Calculated properties

Crystal, Symmetry, Method, Result
K2LiBe2F7, P-421m, DFT-r2SCAN, average partial charge on potassium by Bader partitioning 0.90 e; average partial charge on lithium by Bader partitioning 0.92 e; average partial charge on beryllium by Bader partitioning 1.78 e; average partial charge on fluorine by Bader partitioning -0.90 e
SrCaMg4, F-43m, DFT-r2SCAN, average partial charge on strontium by Bader partitioning 1.18 e; average partial charge on calcium by Bader partitioning 1.25 e; average partial charge on magnesium by Bader partitioning -0.61 e
YSiO, R-3m, DFT-r2SCAN, average partial charge on yttrium by Bader partitioning 2.08 e; average partial charge on silicon by Bader partitioning -0.63 e; average partial charge on oxygen by Bader partitioning -1.46 e
Pt2ZrO6, P-31m, DFT-r2SCAN, average partial charge on platinum by Bader partitioning 1.68 e; average partial charge on zirconium by Bader partitioning 2.71 e; average partial charge on oxygen by Bader partitioning -1.01 e
Ti6RuBi2, P-62m, DFT-r2SCAN, average partial charge on titanium by Bader partitioning 1.01 e; average partial charge on ruthenium by Bader partitioning -2.73 e; average partial charge on bismuth by Bader partitioning -1.67 e
AgNb4O9(AsO4), Cmcm, DFT-r2SCAN, average partial charge on silver by Bader partitioning 0.76 e; average partial charge on niobium by Bader partitioning 2.89 e; average partial charge on arsenic by Bader partitioning 2.86 e; average partial charge on oxygen by Bader partitioning -1.17 e
CuAuSn, I4/mmm, DFT-r2SCAN, average partial charge on copper by Bader partitioning 0.16 e; average partial charge on gold by Bader partitioning -0.79 e; average partial charge on tin by Bader partitioning 0.64 e
V4Mo2Cr3, P-3m1, DFT-r2SCAN, average partial charge on vanadium by Bader partitioning 0.54 e; average partial charge on molybdenum by Bader partitioning -0.85 e; average partial charge on chromium by Bader partitioning -0.16 e